{"formula": "CuScSe₂", "sg": "Pnma, No. 62", "xc": "r²SCAN", "electrons per atom (filled shells, Cu 3d)": 9.8, "band centre from the valence band top (filled shells, Cu 3d) [eV]": -2.20, "electrons per atom (filled shells, Sc 3d)": 1.7, "electrons per atom (filled shells, Se 4p)": 4.8, "band centre from the valence band top (filled shells, Se 4p) [eV]": -3.32}
{"formula": "Ca2MgIn9", "sg": "P4/mmm", "xc": "r²SCAN", "electrons per atom (filled shells, In 5s)": 1.3, "band centre from the Fermi level (filled shells, In 5s) [eV]": -5.08, "electrons per atom (filled shells, In 5p)": 2.1, "band centre from the Fermi level (filled shells, In 5p) [eV]": -3.02}
{"formula": "Sc6CrRh5", "sg": "Immm", "xc": "r²SCAN", "electrons per atom (filled shells, Sc 3d)": 1.8, "band centre from the Fermi level (filled shells, Sc 3d) [eV]": -2.57, "electrons per atom (filled shells, Cr 3d)": 4.9, "band centre from the Fermi level (filled shells, Cr 3d) [eV]": -2.45, "electrons per atom (filled shells, Rh 4d)": 8.4, "band centre from the Fermi level (filled shells, Rh 4d) [eV]": -2.96}
{"formula": "Na₃SbF₆", "sg": "P2₁/c, No. 14", "xc": "r²SCAN", "electrons per atom (filled shells, Sb 5s)": 1.8, "band centre from the valence band top (filled shells, Sb 5s) [eV]": -5.61, "electrons per atom (filled shells, Sb 5p)": 1.0, "band centre from the valence band top (filled shells, Sb 5p) [eV]": -5.27, "electrons per atom (filled shells, F 2p)": 5.7, "band centre from the valence band top (filled shells, F 2p) [eV]": -3.81}